DFT results

At the r2SCAN+rVV10 level, a free-standing (010) film of 12 cation layers cut from monoclinic (P21/c) HfO2 (bare) (remark: not checked against measurements) shows a mean d(M–O_2c) at the surface of 1.98 Å, a mean net Bader charge of surface O coordinated to 2 metal atoms of -1.24 e, a mean d(M–O_4c) at the surface of 2.21 Å and a mean net Bader charge of surface O coordinated to 4 metal atoms of -1.37 e.
According to r2SCAN+rVV10, a free-standing (010) slab of polar orthorhombic (Pca21) ZrO₂ with 6 cation layers (polar axis c, 1×2 cell, bare) (remark: not checked against measurements) has an average bond length d_avg of O coordinated to 2 metal atoms at the surface with higher E_vac of 1.97 Å, a ⟨q_Bader⟩ of O bound to 2 cations at the higher-E_vac surface of -1.23 e, an average bond length d_avg of O coordinated to 3 metal atoms at the surface with higher E_vac of 2.13 Å, a ⟨q_Bader⟩ of O bound to 3 cations at the higher-E_vac surface of -1.36 e, an average bond length d_avg of O coordinated to 4 metal atoms at the surface with higher E_vac of 2.26 Å and a ⟨q_Bader⟩ of O bound to 4 cations at the higher-E_vac surface of -1.38 e.